DFT results

When a substrate-free layer, 1.12 nm thick, parallel to the (110) plane of Mo (space group Im-3m) (5 atomic layers thick, top surface covered by an ordered chlorine overlayer at 7.1 atoms nm⁻², T = 300 K, current ∥ [001]) is calculated with RPBE on rescaled r2SCAN geometries (remark: not checked against measurements; the adsorbed atoms are so close that they probably repel and overlap), the ballistic conductance per unit width is 12.8 G₀/nm, the area-normalized ballistic conductance is 0.885 ×10¹⁵ S/m², the ratio of ballistic conductance per cross-sectional area to that of the bulk is 0.710, the ratio of electrical conductivity to that of the bulk for a common constant relaxation time is 0.526 and the ballistic conductance normalized to the clean-film value in the same crystallographic direction is 0.648.
We ran PBEsol + non-self-consistent spin-orbit coupling on rescaled r2SCAN geometries on a substrate-free layer, 1.18 nm thick, parallel to the (001) plane of NbAs (space group I4_1md) (non-symmetric slab, 8 layers of atoms, niobium-terminated upper face decorated with ordered fluorine adatoms (8.3 nm⁻²), at 300 K, current parallel to the more resistive <100> axis in the film plane) (remark: not checked against measurements) and found that its ballistic conductance per unit width is 3.76 G₀/nm, its area-normalized ballistic conductance is 0.249 ×10¹⁵ S/m², its ratio of ballistic conductance per cross-sectional area to that of the bulk is 5.37 and its ratio of electrical conductivity to that of the bulk for a common constant relaxation time is 3.51.
When a free-standing 1.28 nm thick (0001) film of WC (space group P-6m2) (9 atomic layers, both faces W-terminated, 300 K, current along [11-20]) is calculated with r²SCAN (remark: not checked against measurements), the ballistic conductance per unit width is 6.51 G₀/nm, the area-normalized ballistic conductance is 0.394 ×10¹⁵ S/m², the ratio of ballistic conductance per cross-sectional area to that of the bulk is 1.49 and the ratio of electrical conductivity to that of the bulk for a common constant relaxation time is 1.48.
When a substrate-free layer, 3.04 nm thick, parallel to the (110) plane of NiAl (space group Pm-3m) (15 atomic layers thick, top surface covered by an ordered fluorine overlayer at 8.6 atoms nm⁻², T = 300 K, current ∥ [1-10]) is calculated with PBEsol on rescaled r2SCAN geometries (remark: not checked against measurements), the ballistic conductance per unit width for a Fermi level shift of -0.2 eV is 34.1 G₀/nm, the ballistic conductance per unit width for a Fermi level shift of -0.1 eV is 33.6 G₀/nm, the ballistic conductance per unit width for a Fermi level shift of +0.1 eV is 32.0 G₀/nm and the ballistic conductance per unit width for a Fermi level shift of +0.2 eV is 32.5 G₀/nm.
When a free-standing 0.84 nm thick (001) film of NiSi (space group Pnma) (12 atomic layers, both faces Si-terminated and cut 0.59 Å above the next Ni layer, with 5.9 N atoms/nm² adsorbed in an ordered layer on the top face, 300 K, current along [010]) is calculated with r²SCAN (remark: not checked against measurements), the ballistic conductance per unit width is 7.07 G₀/nm, the area-normalized ballistic conductance is 0.656 ×10¹⁵ S/m², the ratio of ballistic conductance per cross-sectional area to that of the bulk is 1.16 and the ratio of electrical conductivity to that of the bulk for a common constant relaxation time is 0.886.
When a substrate-free layer, 1.51 nm thick, parallel to the (0001) plane of Os (space group P6_3/mmc) (at 300 K, for charge transport in the [11-20] direction in a slab of 7 atomic planes) is calculated with r²SCAN (remark: not checked against measurements), the ballistic conductance per unit width is 26.7 G₀/nm, the area-normalized ballistic conductance is 1.37 ×10¹⁵ S/m², the ratio of ballistic conductance per cross-sectional area to that of the bulk is 1.16 and the ratio of electrical conductivity to that of the bulk for a common constant relaxation time is 1.02.
When a substrate-free layer, 1.01 nm thick, parallel to the (0001) plane of TaN (space group P-6m2) (7 atomic layers thick, Ta-terminated top and bottom, current in the [11-20] direction at 300 K) is calculated with PBEsol on rescaled r2SCAN geometries (remark: not checked against measurements; functionals differ widely on its moments), the ballistic conductance per unit width for a Fermi level shift of -0.2 eV is 10.5 G₀/nm, the ballistic conductance per unit width for a Fermi level shift of -0.1 eV is 10.0 G₀/nm, the ballistic conductance per unit width for a Fermi level shift of +0.1 eV is 7.25 G₀/nm and the ballistic conductance per unit width for a Fermi level shift of +0.2 eV is 5.79 G₀/nm.
We ran PBEsol on rescaled r2SCAN geometries on a substrate-free layer, 1.06 nm thick, parallel to the (110) plane of IrAl (space group Pm-3m) (5 atomic layers thick, top surface covered by an ordered oxygen overlayer at 7.9 atoms nm⁻², T = 300 K, current ∥ [001]) (remark: not checked against measurements) and found that its ballistic conductance per unit width is 10.2 G₀/nm, its area-normalized ballistic conductance is 0.747 ×10¹⁵ S/m², its ratio of ballistic conductance per cross-sectional area to that of the bulk is 2.18, its ratio of electrical conductivity to that of the bulk for a common constant relaxation time is 2.22 and its ballistic conductance normalized to the clean-film value in the same crystallographic direction is 0.932.
When a free-standing 0.71 nm thick (111) film of Al3Sc (space group Pm-3m) (3 atomic layers, with 3.5 O atoms/nm² adsorbed in an ordered layer on the top face, 300 K, current along [1-21]) is calculated with RPBE on rescaled r2SCAN geometries (remark: not checked against measurements), the ballistic conductance per unit width is 3.10 G₀/nm, the area-normalized ballistic conductance is 0.335 ×10¹⁵ S/m², the ratio of ballistic conductance per cross-sectional area to that of the bulk is 0.603, the ratio of electrical conductivity to that of the bulk for a common constant relaxation time is 0.286 and the ballistic conductance normalized to the clean-film value in the same crystallographic direction is 0.956.
We ran r2SCAN on rescaled PBEsol geometries on a substrate-free layer, 1.2 nm thick, parallel to the (110) plane of CoAl (space group Pm-3m) (at 300 K, for charge transport in the [001] direction in a slab of 6 atomic planes) (remark: not checked against measurements) and found that its ballistic conductance per unit width for a Fermi level shift of -0.2 eV is 10.5 G₀/nm, its ballistic conductance per unit width for a Fermi level shift of -0.1 eV is 11.1 G₀/nm, its ballistic conductance per unit width for a Fermi level shift of +0.1 eV is 9.47 G₀/nm and its ballistic conductance per unit width for a Fermi level shift of +0.2 eV is 9.76 G₀/nm.
When a substrate-free layer, 0.41 nm thick, parallel to the (100) plane of Ag (space group Fm-3m) (at 300 K, for charge transport in the [011] direction in a slab of 2 atomic planes) is calculated with PBEsol on rescaled r2SCAN geometries (remark: not checked against measurements), the ballistic conductance per unit width is 5.42 G₀/nm, the area-normalized ballistic conductance is 1.04 ×10¹⁵ S/m², the ratio of ballistic conductance per cross-sectional area to that of the bulk is 1.12 and the ratio of electrical conductivity to that of the bulk for a common constant relaxation time is 1.10.
We ran r²SCAN on a substrate-free layer, 1.81 nm thick, parallel to the (110) plane of MoSi2 (space group I4/mmm) (at 300 K, for charge transport in the [1-1-1] direction in a slab of 8 atomic planes) (remark: not checked against measurements) and found that its ballistic conductance per unit width is 6.40 G₀/nm, its area-normalized ballistic conductance is 0.274 ×10¹⁵ S/m², its ratio of ballistic conductance per cross-sectional area to that of the bulk is 2.02 and its ratio of electrical conductivity to that of the bulk for a common constant relaxation time is 1.08.
We ran PBEsol + non-self-consistent spin-orbit coupling on rescaled r2SCAN geometries on a substrate-free layer, 1.9 nm thick, parallel to the (110) plane of RuAl (space group Pm-3m) (at 300 K, for charge transport in the [001] direction in a slab of 9 atomic planes) (remark: not checked against measurements; functionals differ widely on its moments) and found that its ballistic conductance per unit width is 29.1 G₀/nm, its area-normalized ballistic conductance is 1.19 ×10¹⁵ S/m², its ratio of ballistic conductance per cross-sectional area to that of the bulk is 0.943 and its ratio of electrical conductivity to that of the bulk for a common constant relaxation time is 0.719.
We ran RPBE on rescaled r2SCAN geometries on a substrate-free layer, 0.44 nm thick, parallel to the (101) plane of Al3Ti (space group I4/mmm) (D022 structure, 5 atomic layers, both faces Al-terminated and cut 0.87 Å above the next Al layer, 300 K, current along [010]) (remark: not checked against measurements; functionals differ widely on its moments) and found that its ballistic conductance per unit width for a Fermi level shift of -0.2 eV is 3.82 G₀/nm, its ballistic conductance per unit width for a Fermi level shift of -0.1 eV is 3.36 G₀/nm, its ballistic conductance per unit width for a Fermi level shift of +0.1 eV is 4.07 G₀/nm and its ballistic conductance per unit width for a Fermi level shift of +0.2 eV is 4.54 G₀/nm.
When a free-standing 0.46 nm thick (111) film of Mo3Al (space group Pm-3n) (7 atomic layers, both faces Al-terminated, 300 K, current along [10-1]) is calculated with r²SCAN (remark: not checked against measurements), the ballistic conductance per unit width for a Fermi level shift of -0.2 eV is 0.986 G₀/nm, the ballistic conductance per unit width for a Fermi level shift of -0.1 eV is 2.12 G₀/nm, the ballistic conductance per unit width for a Fermi level shift of +0.1 eV is 2.45 G₀/nm and the ballistic conductance per unit width for a Fermi level shift of +0.2 eV is 2.21 G₀/nm.
We ran r²SCAN on a substrate-free layer, 0.41 nm thick, parallel to the (111) plane of Cu (space group Fm-3m) (at 300 K, for charge transport in the [1-21] direction in a slab of 2 atomic planes) (remark: not checked against measurements) and found that its ballistic conductance per unit width for a Fermi level shift of -0.2 eV is 5.95 G₀/nm, its ballistic conductance per unit width for a Fermi level shift of -0.1 eV is 6.36 G₀/nm, its ballistic conductance per unit width for a Fermi level shift of +0.1 eV is 6.61 G₀/nm and its ballistic conductance per unit width for a Fermi level shift of +0.2 eV is 6.84 G₀/nm.
When a substrate-free layer, 2.87 nm thick, parallel to the (100) plane of NiSi2 (space group Fm-3m) (21 atomic layers thick, Si-terminated top and bottom, current in the [011] direction at 300 K) is calculated with PBEsol on rescaled r2SCAN geometries (remark: not checked against measurements), the ballistic conductance per unit width for a Fermi level shift of -0.2 eV is 19.0 G₀/nm, the ballistic conductance per unit width for a Fermi level shift of -0.1 eV is 20.4 G₀/nm, the ballistic conductance per unit width for a Fermi level shift of +0.1 eV is 24.4 G₀/nm and the ballistic conductance per unit width for a Fermi level shift of +0.2 eV is 24.3 G₀/nm.
When a substrate-free layer, 0.66 nm thick, parallel to the (100) plane of CoSi (space group P2_13) (ordered adsorption of 5.2 F atoms per nm² on the upper surface of a film 12 atomic layers thick, both surfaces ending in Co/Si and cut 0.87 Å above the next Co/Si layer, current flow at 300 K along the in-plane <100> direction that conducts less) is calculated with PBEsol on rescaled r2SCAN geometries (remark: not checked against measurements; functionals differ widely on its moments), the ballistic conductance per unit width is 2.20 G₀/nm, the area-normalized ballistic conductance is 0.259 ×10¹⁵ S/m², the ratio of ballistic conductance per cross-sectional area to that of the bulk is 3.43, the ratio of electrical conductivity to that of the bulk for a common constant relaxation time is 2.88, the ratio of majority-spin to total ballistic conductance is 70 % and the ballistic conductance normalized to the clean-film value in the same crystallographic direction is 0.641.
We ran RPBE on rescaled r2SCAN geometries on a substrate-free layer, 1.84 nm thick, parallel to the (110) plane of CuAl2 (space group I4/mcm) (17 atomic planes, both surfaces truncated at the Al plane 1.35 Å above the next Al plane, ordered array of 4.9 H adatoms per nm² on the upper surface, current in the [001] direction at 300 K) (remark: not checked against measurements) and found that its ballistic conductance per unit width is 17.5 G₀/nm, its area-normalized ballistic conductance is 0.722 ×10¹⁵ S/m², its ratio of ballistic conductance per cross-sectional area to that of the bulk is 0.639, its ratio of electrical conductivity to that of the bulk for a common constant relaxation time is 0.455 and its ballistic conductance normalized to the clean-film value in the same crystallographic direction is 0.833.
We ran PBEsol on rescaled r2SCAN geometries on a substrate-free layer, 1.83 nm thick, parallel to the (111) plane of W (space group Im-3m) (at 300 K, for charge transport in the [1-21] direction in a slab of 20 atomic planes) (remark: not checked against measurements) and found that its ballistic conductance per unit width is 9.47 G₀/nm, its area-normalized ballistic conductance is 0.403 ×10¹⁵ S/m², its ratio of ballistic conductance per cross-sectional area to that of the bulk is 0.426 and its ratio of electrical conductivity to that of the bulk for a common constant relaxation time is 0.223.
When a free-standing 1.85 nm thick (010) film of TiSi2 (space group Fddd) (with a the shortest axis and c the longest, 27 atomic layers, both faces Si-terminated and cut 0.72 Å above the next Ti layer, 300 K, current along [100]) is calculated with r²SCAN (remark: not checked against measurements), the ballistic conductance per unit width is 13.4 G₀/nm, the area-normalized ballistic conductance is 0.559 ×10¹⁵ S/m², the ratio of ballistic conductance per cross-sectional area to that of the bulk is 0.836 and the ratio of electrical conductivity to that of the bulk for a common constant relaxation time is 0.598.
When a substrate-free layer, 0.74 nm thick, parallel to the (10-10) plane of VSi2 (space group P6_222) (11 atomic planes thick, silicon outermost on each side, initially 0.64 Å from the silicon plane beneath, conduction along [0001] at 300 K) is calculated with RPBE on rescaled r2SCAN geometries (remark: not checked against measurements), the ballistic conductance per unit width for a Fermi level shift of -0.2 eV is 3.53 G₀/nm, the ballistic conductance per unit width for a Fermi level shift of -0.1 eV is 3.65 G₀/nm, the ballistic conductance per unit width for a Fermi level shift of +0.1 eV is 3.96 G₀/nm and the ballistic conductance per unit width for a Fermi level shift of +0.2 eV is 3.60 G₀/nm.
When a substrate-free layer, 1.1 nm thick, parallel to the (111) plane of Rh (space group Fm-3m) (at 300 K, for charge transport in the [10-1] direction in a slab of 5 atomic planes) is calculated with r²SCAN (remark: not checked against measurements; magnetic here, unlike the bulk, perhaps spuriously; functionals differ widely on its moments), the ballistic conductance per unit width for a Fermi level shift of -0.2 eV is 26.1 G₀/nm, the ballistic conductance per unit width for a Fermi level shift of -0.1 eV is 25.2 G₀/nm, the ballistic conductance per unit width for a Fermi level shift of +0.1 eV is 25.7 G₀/nm and the ballistic conductance per unit width for a Fermi level shift of +0.2 eV is 24.7 G₀/nm.
We ran r²SCAN on a substrate-free layer, 0.55 nm thick, parallel to the (0001) plane of Pd2Si (space group P-62m) ([11-20] transport at 300 K, slab of 3 atomic layers, each face cut at a mixed Pd–Si layer 1.75 Å above the next such layer) (remark: not checked against measurements) and found that its ballistic conductance per unit width is 5.30 G₀/nm, its area-normalized ballistic conductance is 0.753 ×10¹⁵ S/m², its ratio of ballistic conductance per cross-sectional area to that of the bulk is 2.11 and its ratio of electrical conductivity to that of the bulk for a common constant relaxation time is 1.28.
When a substrate-free layer, 1.11 nm thick, parallel to the (0001) plane of MoP (space group P-6m2) (7 atomic layers thick, P-terminated top and bottom, current in the [1-100] direction at 300 K) is calculated with PBEsol + non-self-consistent spin-orbit coupling on rescaled r2SCAN geometries (remark: not checked against measurements; very sensitive to the Fermi level), the ballistic conductance per unit width is 4.02 G₀/nm, the area-normalized ballistic conductance is 0.282 ×10¹⁵ S/m², the ratio of ballistic conductance per cross-sectional area to that of the bulk is 0.455 and the ratio of electrical conductivity to that of the bulk for a common constant relaxation time is 0.239.
We ran r²SCAN on a substrate-free layer, 0.44 nm thick, parallel to the (110) plane of Au (space group Fm-3m) (at 300 K, for charge transport in the [1-10] direction in a slab of 3 atomic planes) (remark: not checked against measurements) and found that its ballistic conductance per unit width is 5.67 G₀/nm, its area-normalized ballistic conductance is 1.00 ×10¹⁵ S/m², its ratio of ballistic conductance per cross-sectional area to that of the bulk is 1.11 and its ratio of electrical conductivity to that of the bulk for a common constant relaxation time is 1.06.
We ran PBEsol + non-self-consistent spin-orbit coupling on rescaled r2SCAN geometries on a substrate-free layer, 0.99 nm thick, parallel to the (001) plane of Ru2Si (space group Pnma) (16 atomic planes, Si termination top and bottom, bulk-truncated d_12(Si–Ru) = 0.24 Å, 300 K, I ∥ [010]) (remark: not checked against measurements) and found that its ballistic conductance per unit width is 8.94 G₀/nm, its area-normalized ballistic conductance is 0.705 ×10¹⁵ S/m², its ratio of ballistic conductance per cross-sectional area to that of the bulk is 0.968 and its ratio of electrical conductivity to that of the bulk for a common constant relaxation time is 0.824.
When a substrate-free layer, 0.67 nm thick, parallel to the (111) plane of Ir (space group Fm-3m) (3 atomic layers thick, top surface covered by an ordered chlorine overlayer at 7.8 atoms nm⁻², T = 300 K, current ∥ [1-21]) is calculated with r²SCAN (remark: not checked against measurements; the adsorbed atoms are so close that they probably repel and overlap), the ballistic conductance per unit width is 14.0 G₀/nm, the area-normalized ballistic conductance is 1.63 ×10¹⁵ S/m², the ratio of ballistic conductance per cross-sectional area to that of the bulk is 0.818, the ratio of electrical conductivity to that of the bulk for a common constant relaxation time is 0.624 and the ballistic conductance normalized to the clean-film value in the same crystallographic direction is 0.795.
When a substrate-free layer, 1.83 nm thick, parallel to the (111) plane of TiN (space group Fm-3m) (15 atomic layers thick, Ti-terminated top and bottom, current in the [1-21] direction at 300 K) is calculated with r²SCAN (remark: not checked against measurements; magnetic here, unlike the bulk, perhaps spuriously), the ballistic conductance per unit width is 14.2 G₀/nm, the area-normalized ballistic conductance is 0.601 ×10¹⁵ S/m², the ratio of ballistic conductance per cross-sectional area to that of the bulk is 0.469, the ratio of electrical conductivity to that of the bulk for a common constant relaxation time is 0.265 and the ratio of majority-spin to total ballistic conductance is 43 %.
We ran PBEsol + non-self-consistent spin-orbit coupling on a substrate-free layer, 1.13 nm thick, parallel to the (111) plane of Pt (space group Fm-3m) (at 300 K, for charge transport in the [1-21] direction in a slab of 5 atomic planes) (remark: not checked against measurements) and found that its ballistic conductance per unit width for a Fermi level shift of -0.2 eV is 22.8 G₀/nm, its ballistic conductance per unit width for a Fermi level shift of -0.1 eV is 24.8 G₀/nm, its ballistic conductance per unit width for a Fermi level shift of +0.1 eV is 19.4 G₀/nm and its ballistic conductance per unit width for a Fermi level shift of +0.2 eV is 17.8 G₀/nm.
We ran PBEsol on rescaled r2SCAN geometries on a substrate-free layer, 1.23 nm thick, parallel to the (111) plane of CoSi2 (space group Fm-3m) (12 atomic layers thick, terminated on each side by Si 0.77 Å above the next Co plane before relaxation, ordered top-side F adsorption at 8.2×10¹⁴ atoms/cm², [10-1] transport at 300 K) (remark: not checked against measurements) and found that its ballistic conductance per unit width for a Fermi level shift of -0.2 eV is 12.1 G₀/nm, its ballistic conductance per unit width for a Fermi level shift of -0.1 eV is 12.2 G₀/nm, its ballistic conductance per unit width for a Fermi level shift of +0.1 eV is 10.1 G₀/nm and its ballistic conductance per unit width for a Fermi level shift of +0.2 eV is 8.58 G₀/nm.
We ran r²SCAN on a substrate-free layer, 3.05 nm thick, parallel to the (10-10) plane of Ru (space group P6_3/mmc) (26 atomic layers thick, both Ru surface layers 0.78 Å above the subsurface layer as cut, current in the [0001] direction at 300 K) (remark: not checked against measurements; magnetic here, unlike the bulk, perhaps spuriously; functionals differ widely on its moments) and found that its ballistic conductance per unit width is 46.4 G₀/nm, its area-normalized ballistic conductance is 1.18 ×10¹⁵ S/m², its ratio of ballistic conductance per cross-sectional area to that of the bulk is 0.702, its ratio of electrical conductivity to that of the bulk for a common constant relaxation time is 0.502 and its ratio of majority-spin to total ballistic conductance is 51 %.